{"formula": "AlCl3 adsorbed on bare 4H-SiC(11-20)", "case": "coverage 0.93 per nm², intact", "xc": "r2SCAN+rVV10", "remark": "this method missed its lab check; counts from the monomer, though the vapour can be largely dimers", "adsorption energy, negative when adsorption is favourable [eV]": -3.62}
{"formula": "α-In2Se3-type Ga2Se3 monolayer", "case": "at -1% biaxial strain, relaxed from a polar start, fourfold metal below and sixfold above", "xc": "GGA-PBEsol", "remark": "not checked against measurements", "E_v vs. top-surface vacuum level [eV]": -5.930, "CBM energy referenced to the top-surface vacuum level [eV]": -4.864}
{"formula": "diamond-cubic germanium", "sg": "Fd-3m, cubic", "case": "carbon–aluminum complex (C_Ge–Al_Ge), at the measured lattice, charge -1, atom: C with 1 Al at 2.06 Å and 3 Ge at 2.08 Å, part of the defect", "xc": "r²SCAN", "C Bader charge q (ground state) [e]": -1.52}
{"formula": "hydroxylated α-cristobalite SiO2(101) (single silanols, 4.9 OH/nm²)", "case": "surface O atom (bonded to H and Si, and to Hf of the adsorbate; 0.2 Å below the adsorbate-free surface's top heavy atom) beside the adsorbed product of the step Ga-O-H* + HfCl4 → Ga-O-HfCl3* + HCl (earlier: GaMe3 binds at O-H and loses Me as CH4, then H2O replaces the grafted group's Me with OH, releasing CH4 (twice)), coverage 0.61 per nm²", "xc": "HSE06 ΔSCF on r2SCAN+rVV10 geometries", "remark": "its lab check passed, but had no case like this; the product may have lower forms", "O 1s binding energy (referenced to the vacuum level of the adsorbate-free surface, calibrated to one measured line) [eV]": 539.03, "O 1s CLS relative to the substrate component [eV]": 1.08}
{"formula": "gas-phase ligand exchange Mo(CH2CHCH2)Cp(CO)2 + AlH3 → MoHCp(CO)2 + AlH2(CH2CHCH2)", "xc": "PW6B95-D3(BJ)//ωB97X-D3(BJ)", "remark": "not checked against measurements; one step's saddle wasn't found in DFT", "TS enthalpy at 298 K relative to separated reactants (singlet pathway, step 1 of 2) [kJ mol⁻¹]": 46.9}
{"formula": "gas-phase reaction Ta2Br10 → 2 TaBr5", "xc": "ωB97M(2)//PBE0-D3(BJ)", "remark": "not checked against measurements", "ΔH_d at 298 K (dissociation) [kJ mol⁻¹]": 74.5}
{"formula": "the reaction SiBr2Cl* → SiBr2* + Cl* on Si-terminated NbSi2(10-12)", "xc": "RPBE//rev-vdW-DF2", "reaction barrier measured from the adsorbed reactant [eV]": 0.27}
{"formula": "amorphous 2:1:2 indium-gallium-zinc oxide", "case": "O atom (bonded to 3 In and 1 Zn; 2.85 Å from the defect) at an O vacancy holding one H (charge +1; as H on metal; the missing O was bonded to 2 In, 1 Ga and 1 Zn; nearest metals Zn at 1.9 Å, In at 2.2 Å, Ga at 2.4 Å, In at 2.6 Å and Zn at 3.1 Å)", "xc": "LAK on r2SCAN geometries", "remark": "such values missed their lab check; a learned potential made the glass", "C_Q (e²qQ/h) of ¹⁷O [MHz]": 2.91}
{"formula": "an isolated pair of neutral Sn and La atoms", "case": "lowest electronic state found, positive if the La end is positive", "xc": "scalar-relativistic r2SCAN", "dipole moment at R = 1.4 Å [D]": 6.43, "dipole moment at R = 1.5 Å [D]": 6.44, "dipole moment at R = 1.6 Å [D]": 5.76, "dipole moment at R = 1.8 Å [D]": 3.59, "dipole moment at R = 2 Å [D]": 1.52, "dipole moment at R = 2.2 Å [D]": 4.06}
{"formula": "pristine α-Al2O3(0001)", "case": "C atom (in CF; bonded to F, and to O and Al of the surface) of reacted CF2 (split into CF (on Al and O) and F (on Al)), coverage 0.73 per nm²", "xc": "PBEsol ΔSCF on r2SCAN+rVV10 geometries", "remark": "its lab check passed, but had no case like this; other products may be lower; less sure, as electrons probably drifted into a level that the hole pulls down", "C 1s binding energy (referenced to the vacuum level of the adsorbate-free surface, calibrated to one measured line) [eV]": 293.57}
{"formula": "adatom of aluminum on the Al-terminated (11-1) facet of the C2/m phase of CuAl", "case": "top atoms shifted to the lowest form found in the cut's own cell, cell with β = 125°", "xc": "r²SCAN", "remark": "this method missed its lab check on pure metals' adatoms; another, rearranged cut of this plane is lower; this form of the face wouldn't be stable in equilibrium", "E_m (∥ [1-10]) [eV]": 0.79}
{"formula": "breaking of the Si-N bond in a cluster model of SiCN, Si(NH2)3-NHSi(CH3)3, by HF with H3O⁺ participation in the aqueous phase", "case": "3 further explicit waters, etchant at 1 mol/L, its parts already together, associative path", "xc": "PBE0-D3(BJ)/SMD//B3LYP-D4", "remark": "this method missed its lab check", "complexation free energy at 25 °C (reactant complex minus separated reactants) [kJ mol⁻¹]": -57.8, "Gibbs free energy of the first transition state (Si-F bond formation) relative to the separated reactants at 25 °C [kJ mol⁻¹]": -27.7, "G(first intermediate, adduct) − G(separated reactants) at 25 °C [kJ mol⁻¹]": -117.0, "ΔG of TS2 vs. separated reactants (Si–O formation, 25 °C) [kJ mol⁻¹]": -58.6, "relative Gibbs energy of the adduct INT2 (25 °C, separated reactants as zero) [kJ mol⁻¹]": -84.4, "G(TS3, 2 H transfers) − ΣG(isolated reactants) at 25 °C [kJ mol⁻¹]": -77.4}
{"formula": "low-density amorphous InGaZnO4 (5.24 g/cm³)", "case": "O atom (bonded to 2 In and 1 Zn; 3.45 Å from the defect) at interstitial H (charge -1; as H on metal; nearest metals Zn at 1.7 Å, Zn at 1.8 Å, In at 3.1 Å, In at 3.4 Å and Zn at 3.7 Å)", "xc": "r²SCAN", "remark": "such values missed their lab check; a learned potential made the glass; the structure isn't a minimum in HSE06; usually not the lowest form at this charge; includes a lasting rearrangement of the glass; the sign means little, as η is near 1", "C_Q (e²qQ/h) of ¹⁷O [MHz]": -4.74, "EFG asymmetry parameter η": 0.98}
{"formula": "amorphous 4:2:3 indium-gallium-zinc oxide", "case": "O atom (bonded to 1 In and 3 Zn; 3.87 Å from the defect) at an O vacancy holding one H (charge +1; as H on metal; the missing O was bonded to 1 In, 1 Ga and 1 Zn; nearest metals Ga at 1.8 Å, In at 2.1 Å, Zn at 2.4 Å, In at 3.2 Å and Zn at 3.3 Å)", "xc": "HSE06 on r2SCAN geometries", "remark": "such values missed their lab check; a learned potential made the glass; the sign means little, as η is near 1", "C_Q (e²qQ/h) of ¹⁷O [MHz]": -1.60}
{"formula": "post-reaction complex of the ligand exchange GaF3 + Si2H6 → GaHF2 + SiH3SiH2F in the gas phase", "case": "singlet", "xc": "ωB97X-D3(BJ)", "S_rel (298 K, 1 bar, separated reactants as zero) [J/(mol K)]": -140.1, "sum of Hirshfeld charges on the atoms of the first reactant [e]": -0.16}
{"formula": "formation of Si(OH)3(CH2CH3) and SiH3(OH) from Si(OH)2(OSiH3)(CH2CH3) and H2O in aqueous solution", "case": "undissociated molecules at 1 mol/L in pure water, no explicit solvent", "xc": "r2SCAN-D4/SMD//B3LYP-D4", "remark": "checked against only a few measurements", "Gibbs free energy change for the reaction at 25 °C [kJ mol⁻¹]": 5.7}
{"formula": "reaction TiCpCl2* → TiCl2* + (Cp)* on Si-terminated C49-TiSi2(021) (axes a < c < b)", "xc": "harmonic transition-state theory on optB88-vdW//rev-vdW-DF2", "remark": "the same calculation in rev-vdW-DF2 missed its lab check on barriers; the surface itself rearranges; a much lower path may exist; DFT didn't follow the whole path", "log10 k_f(200 °C) in s⁻¹": -5.9, "log10 k_f(300 °C) in s⁻¹": -2.5, "log10 k_f(400 °C) in s⁻¹": -0.1}
{"formula": "Al7BN8", "sg": "Cm, monoclinic", "case": "tungsten substituting for aluminum, an ordered alloy, on the 4b site with 4 N neighbours at a mean 1.90 Å", "xc": "r2SCAN with HSE06 band edges", "remark": "spin-orbit coupling matters here, and is left out; less sure for a partly filled d or f shell; the carriers may be the host's own; a charge may not be stable; the host's gap may be too narrow", "(-/2-) level relative to the valence band maximum [eV]": 4.68, "(-/2-) level's depth below the conduction band minimum [eV]": 0.40}
{"formula": "Te adatom on a freestanding GaTe monolayer", "xc": "rev-vdW-DF2", "remark": "not checked against measurements", "formation energy for q = 0 with μ_Te = E(bulk Te) [eV]": 1.33, "neutral defect formation energy (Ga-rich) [eV]": 1.90, "neutral defect formation energy (Te-rich) [eV]": 1.33}
{"formula": "bare wurtzite ZnO(10-10)", "case": "ordered monolayer of the phosphonic acid C8H19O3P (R-PO(OH)2 → RPO3H* + H*, R = octyl, H* on a surface anion), 2.98 molecules per nm², 1 per cell", "xc": "rev-vdW-DF2", "remark": "this kind of calculation missed its lab check", "d_SAM (top uncoated-surface atom to top adsorbate atom, excl. H) [Å]": 9.0}
{"formula": "O adatom on clean In0.5Ga0.5As(110)", "case": "coverage 0.69 per nm²", "xc": "ωB97M-V//r2SCAN+rVV10", "remark": "the same calculation in r2SCAN+rVV10 missed its lab check; the alloy is an ordered stand-in; a bond of the surface opens", "adsorption energy, negative when adsorption is favourable [eV]": -4.48, "adsorption energy with respect to 1/2 O2(g) [eV]": -1.81}
{"formula": "bare (111) surface of cubic bixbyite In2O3", "case": "Cl atom (in Cl3Hf; bonded to Hf; Cl-Hf 2.32 Å) of the adsorbed product of the step HfCl4 → HfCl3* + Cl*, coverage 0.56 per nm²", "xc": "PBEsol ΔSCF on r2SCAN+rVV10 geometries", "remark": "its lab check passed, but had no case like this; the product may have lower forms", "Cl 2p3/2 binding energy (referenced to the vacuum level of the adsorbate-free surface, calibrated to one measured line) [eV]": 203.73}
{"formula": "amorphous In-Ga-Zn oxide (In:Ga:Zn = 3:1:2)", "case": "O atom (bonded to 3 In and 1 Zn; 3.78 Å from the defect) at an O vacancy holding two H (charge +2; as one H on metal and a hydroxyl; the missing O was bonded to 2 In and 1 Ga; nearest metals Ga at 1.8 Å, In at 2.2 Å, In at 2.4 Å, Ga at 3.4 Å and Zn at 3.5 Å)", "xc": "r²SCAN", "remark": "such values missed their lab check; a learned potential made the glass; the sign means little, as η is near 1", "C_Q (e²qQ/h) of ¹⁷O [MHz]": -1.50, "EFG asymmetry parameter η": 0.96}
{"formula": "interstitial C near the interface of SiO2 on the polar faces of 4H-SiC", "case": "1.0 Å into the amorphous SiO2 from interface 1, the Si face, (0001), of 4H-SiC against SiO2, bonded to 1 H + 1 O + 1 Si at charge +2, bonded to 1 O + 3 Si at charge -2", "xc": "HSE06", "remark": "one site in one model", "M_tot (spin) for charge state -2 [Bohr magnetons]": 0.00, "shortest bond length of the C atom, to O, charge state -2 [Å]": 1.506, "intrinsic atomic orbital charge, C atom, q = -2 [e]": -0.74}
{"formula": "InP", "sg": "F-43m", "case": "in compression along [110], other stresses relaxed", "xc": "r²SCAN", "E (small strain) [GPa]": 92}
{"formula": "free pair of neutral magnesium and platinum atoms", "case": "lowest electronic state found, relative to the separate atoms", "xc": "scalar-relativistic ωB97M-V", "remark": "not checked against measurements; lacks spin-orbit coupling, which matters here", "two-body interaction energy at 0.9 Å separation [eV]": 173.7, "two-body interaction energy at 1 Å separation [eV]": 110.3, "two-body interaction energy at 1.1 Å separation [eV]": 70.39, "two-body interaction energy at 1.2 Å separation [eV]": 44.72, "two-body interaction energy at 1.3 Å separation [eV]": 28.33, "two-body interaction energy at 1.4 Å separation [eV]": 17.64}
{"formula": "beta-Si3N4", "sg": "P63/m", "case": "S on N's site, on the N site with 3 Si neighbours at a mean 1.74 Å, net spin 1 μB at charge -2 and 0 μB at charge -3, in a metastable form at charge -2", "xc": "DD-r2SCAN", "remark": "it has rearranged away from the named sites; one charge is never the lowest (negative U); a lower electronic state was found; such values missed their lab check", "emission FWHM at 0 K for electron capture in charge state -2 [eV]": 0.51, "emission linewidth at 0 K for hole capture by the -3 charge state [eV]": 0.47}
{"formula": "Ta-N cleavage by aqueous HF2⁻ etchant on surface-oxidized Ta nitride (surface cluster model TaO(OH)2-NHTaO(OH)2)", "case": "3 further explicit waters, etchant at 1 mol/L, a path on which the metal first binds the new group", "xc": "B3LYP-D4/C-PCM", "remark": "this method missed its lab check; the metal has fewer neighbors than in many solids, so may react far more easily than its film; the metal may hold too few waters; ωB97M-V's barriers on metals are below measured ones; forms with a further bridge, which can be much lower, were left out", "increase in Gibbs energy at 25 °C across the pair of points setting the barrier in ωB97M-V [kJ mol⁻¹]": 31.5}
{"formula": "amorphous form of Ga2O3", "case": "O atom (bonded to 3 Ga; 3.91 Å from the defect) at an O vacancy (charge 0; the missing O was bonded to 4 Ga; nearest metals Ga at 1.5 Å, Ga at 1.8 Å, Ga at 2.3 Å, Ga at 2.3 Å and Ga at 3.4 Å)", "xc": "r²SCAN", "remark": "such values missed their lab check; a learned potential made the glass", "C_Q (e²qQ/h) of ¹⁷O [MHz]": 5.95, "EFG asymmetry parameter η": 0.43}
{"formula": "a-InZnO (In:Zn = 5:1)", "case": "Zn atom (neighbours O at 1.92, 1.93 and 1.95 Å; nearest metal In at 2.92 Å; 2.06 Å from the defect) at an O vacancy (charge +1; the missing O was bonded to 1 In and 2 Zn; nearest metals In at 1.7 Å, Zn at 2.1 Å, Zn at 2.7 Å, In at 3.6 Å and In at 3.6 Å)", "xc": "LAK on r2SCAN geometries", "remark": "not checked against measurements; a learned potential made the glass; the isotropic part lacks core polarization; this form is never the stable one in HSE06", "⁶⁷Zn Fermi contact coupling constant [MHz]": 22.5, "⁶⁷Zn hyperfine tensor eigenvalue closest to zero [MHz]": 13.1, "intermediate-magnitude principal value of the ⁶⁷Zn hyperfine tensor [MHz]": 17.3, "largest-magnitude principal value of the ⁶⁷Zn hyperfine tensor [MHz]": 37.0}
{"formula": "gaseous NHSiMe3", "case": "name: trimethylsilylaminyl radical", "xc": "binary-encounter-Bethe (BEB) theory on Hartree-Fock orbitals with an ωB97M-V threshold", "remark": "not checked against measurements", "ionization rate constant K_iz for Maxwellian electrons at T_e = 2 eV [m³/s]": 1.9e-16, "ionization rate constant K_iz for Maxwellian electrons at T_e = 3 eV [m³/s]": 1.9e-15, "ionization rate constant K_iz for Maxwellian electrons at T_e = 5 eV [m³/s]": 1.5e-14, "ionization rate constant K_iz for Maxwellian electrons at T_e = 10 eV [m³/s]": 8.7e-14}
{"formula": "fluorinated monoclinic ZrO2(-111), with 18.0 F per nm²", "case": "etch step *ZrF5 + *O + HF(g) + HF(g) → *ZrF5-F + *O-H + HF(g) (HF splitting its H-F bond over ZrF5 and O, with a second HF as the proton's relay), 1.33 nm² cell", "xc": "HSE06-D3(BJ)//r2SCAN+rVV10", "remark": "the surface is metastable, as it has a lower form", "theoretical thin-slab bandgap (before the etch step, surface states included) [eV]": 5.85, "highest occupied level of the slab relative to the vacuum level before reaction [eV]": -10.49, "lowest unoccupied level of the slab relative to the vacuum level before reaction [eV]": -4.64}